First-principles data

Within DFT-PBE, PbSi5N8 [R-3m] ((0001) plane strained biaxially by +0.75%) is found to have an energy relative to the unstrained cell of 1.736 meV/atom and a mean in-plane stress, positive in tension of 4.381 GPa.

WO3 [Cmcm] (+1.5% shear strain between [001] and [100]) was studied in DFT-r2SCAN (remark: doubtful), where its hole mass (harmonic mean over directions) equals 1.573 m_e.

Within DFT-PBE, MnFePtCo9 [P3m1] ((0001) plane strained biaxially by -2%) is found to have a volume of 11 Å³/atom.

Mo2Ga5 [P4/mbm] was studied in DFT-PBE, where its volume equals 16 Å³/atom.

Within SevenNet-l3i5+D3(BJ) (machine-learned potential), W3MoS3Se5 [P3m1] is found to have a volume of 19 Å³/atom.

Pb2CoWO6 [C2/m] was studied in PBE+U, where its volume equals 13 Å³/atom.

Within PBE+D3(BJ), ScVBr6 [P-31m] is found to have a density of states within about 0.2 eV of the Fermi level of 0.743 states/eV per atom, a spin polarisation near the Fermi level of 100 % and a largest spin moment on one atom of 1.727 μB.

Within PET-MAD-S 1.6 (machine-learned potential), HfNbAlC [P-3m1] (P-3m1-ordered, unlike-pair fraction 17%) is found to have a shear modulus (Hill average) of 110.3 GPa, a Young's modulus (Hill average) of 265.1 GPa, an elastic constant C11 of 291.4 GPa, an elastic constant C12 of 60.61 GPa, an elastic constant C13 of 97.59 GPa and an elastic constant C33 of 240.8 GPa.

TiNiAl2 [P3m1] was studied in DFT-PBE, where its volume equals 15 Å³/atom.

Within mBJ, MgAl2HfO6 [P4/mmm] (under 6 GPa pressure) (remark: doubtful) is found to have a mean electron mass of 0.84 m_e.

Ga3Al3N5P [Cm] ((001) plane strained biaxially by -1.5%) was studied in PBE+D4 (remark: doubtful), where its density of states within about 0.4 eV of the Fermi level equals 0.021 states/eV per atom.

Within SCAN, ScLuAl2O6 [P21/c] is found to have a volume of 11 Å³/atom.